Computed values

- Eu2SeBr2 (P-3m1): r²SCAN+rVV10 electric field gradient (EFG) Vzz at bromine nuclei -1.22 ×10²¹ V/m², EFG asymmetry (Br) 0.00, magnitude of the Br quadrupole coupling constant 9.09 MHz, highest ν_NQR(Br) 4.54 MHz
- Tl2Ag2SnTe4 (Fmm2): r²SCAN+rVV10 electric field gradient (EFG) Vzz at thallium nuclei -4.67 ×10²¹ V/m², EFG asymmetry (Tl) 0.79, electric field gradient (EFG) Vzz at silver nuclei -2.90 ×10²¹ V/m², EFG asymmetry (Ag) 0.01, electric field gradient (EFG) Vzz at tin nuclei -1.25 ×10²¹ V/m², EFG asymmetry (Sn) 0.65
- NbMoC (Fdd2): r2SCAN electric field gradient (EFG) Vzz at niobium nuclei -7.61 ×10²¹ V/m², EFG asymmetry (Nb) 0.64, magnitude of the Nb quadrupole coupling constant 58.9 MHz, highest ν_NQR(Nb) 9.48 MHz, electric field gradient (EFG) Vzz at molybdenum nuclei -5.95 ×10²¹ V/m², EFG asymmetry (Mo) 0.58
- SrCrSn2F8 (Pmmm): r²SCAN+U electric field gradient (EFG) Vzz at strontium nuclei -6.21 ×10²¹ V/m², EFG asymmetry (Sr) 0.37, magnitude of the Sr quadrupole coupling constant 45.8 MHz, highest ν_NQR(Sr) 7.55 MHz, electric field gradient (EFG) Vzz at chromium nuclei -6.08 ×10²¹ V/m², EFG asymmetry (Cr) 0.54
- Cr2Pd6Au (Fmmm): r2SCAN electric field gradient (EFG) Vzz at chromium nuclei 1.91 ×10²¹ V/m², EFG asymmetry (Cr) 0.46, magnitude of the Cr quadrupole coupling constant 6.94 MHz, highest ν_NQR(Cr) 3.59 MHz
- Ca2MgRhO6 (C2/m): r2SCAN electric field gradient (EFG) Vzz at calcium nuclei -2.49 ×10²¹ V/m², EFG asymmetry (Ca) 0.48, magnitude of the Ca quadrupole coupling constant 2.46 MHz, highest ν_NQR(Ca) 0.514 MHz, electric field gradient (EFG) Vzz at magnesium nuclei -0.34 ×10²¹ V/m², EFG asymmetry (Mg) 0.45
- BaFeGa3 (Pm-3m): r2SCAN electric field gradient (EFG) Vzz at barium nuclei 0.00 ×10²¹ V/m², electric field gradient (EFG) Vzz at iron nuclei 0.00 ×10²¹ V/m², electric field gradient (EFG) Vzz at gallium nuclei -15.4 ×10²¹ V/m², EFG asymmetry (Ga) 0.00, magnitude of the Ga quadrupole coupling constant 63.7 MHz, highest ν_NQR(Ga) 31.9 MHz
- CaRh6Bi4 (P-6m2): r2SCAN electric field gradient (EFG) Vzz at calcium nuclei -0.67 ×10²¹ V/m², EFG asymmetry (Ca) 0.00, magnitude of the Ca quadrupole coupling constant 0.656 MHz, highest ν_NQR(Ca) 0.141 MHz
- LaPd2In3 (P6/mmm): r2SCAN electric field gradient (EFG) Vzz at lanthanum nuclei 8.32 ×10²¹ V/m², EFG asymmetry (La) 0.00, magnitude of the La quadrupole coupling constant 41.4 MHz, highest ν_NQR(La) 8.88 MHz, electric field gradient (EFG) Vzz at palladium nuclei -1.09 ×10²¹ V/m², EFG asymmetry (Pd) 0.00
- Al2BiAs (I-42d): r²SCAN+rVV10 electric field gradient (EFG) Vzz at aluminum nuclei -0.59 ×10²¹ V/m², EFG asymmetry (Al) 0.62, magnitude of the Al quadrupole coupling constant 2.08 MHz, highest ν_NQR(Al) 0.587 MHz, electric field gradient (EFG) Vzz at bismuth nuclei -2.61 ×10²¹ V/m², EFG asymmetry (Bi) 0.00
- K2PbNi(NO2)6 (Fm-3): r²SCAN+U electric field gradient (EFG) Vzz at potassium nuclei 0.00 ×10²¹ V/m², electric field gradient (EFG) Vzz at lead nuclei 0.00 ×10²¹ V/m², electric field gradient (EFG) Vzz at nickel nuclei 0.00 ×10²¹ V/m², electric field gradient (EFG) Vzz at nitrogen nuclei -10.1 ×10²¹ V/m², EFG asymmetry (N) 0.30, magnitude of the N quadrupole coupling constant 4.97 MHz
- KYbSe2 (R-3m): r²SCAN+rVV10 electric field gradient (EFG) Vzz at potassium nuclei -1.56 ×10²¹ V/m², EFG asymmetry (K) 0.01, magnitude of the K quadrupole coupling constant 2.28 MHz, highest ν_NQR(K) 1.14 MHz, electric field gradient (EFG) Vzz at selenium nuclei 2.00 ×10²¹ V/m², EFG asymmetry (Se) 0.11